CsFe2Sb2O7 in P1, no. 1 / r2SCAN+U / E_form: -1.60 eV per atom
TlLu2AsSe2 in P-3m1, no. 164 / rev-vdW-DF2 / E_form: -1.39 eV per atom
Cd2Mn3O8 in C2/m, no. 12 / r2SCAN+rVV10 / E_form: -1.90 eV per atom
Y4Ir in Pbcm / r2SCAN meta-GGA / E_form: -0.45 eV per atom
LaIr3PtBe4 in Imm2, no. 44, spin-paired calculation / r2SCAN meta-GGA / E_form: -0.64 eV per atom
Mn2Be3Si in R-3m, no. 166 / r2SCAN meta-GGA / E_form: -0.26 eV per atom
Mn2Pd5O12 in P2/m / r2SCAN+U / E_form: -0.85 eV per atom
Ag4NiFe3O8 in C2/m, no. 12 / r2SCAN meta-GGA / E_form: -1.03 eV per atom